Computed values

Q: What does DFT (PBEsol) give for a (100)-oriented surface of PdPtScZn (space group I4̄m2) (film thickness 6.1 Å)?
A: The density of states within about 0.2 eV of the Fermi level is 0.630 states/eV per atom.

Task: estimate the DFT (r2SCAN) result for a (101)-oriented surface of Ge₂ScY₂ (space group P4/mbm) (film thickness 9.1 Å).
Answer: surface energy 1.60 J/m²

Q: What does WC give for a (100)-oriented surface of β-NOTa (film thickness 14.7 Å) (remark: doubtful: it includes the strain energy of another functional's geometry)?
A: The surface energy is 1.51 J/m².

Task: estimate the DFT (PBEsol) result for GeSi₃W₂ (space group Amm2).
Answer: volume 13.8 Å³ per atom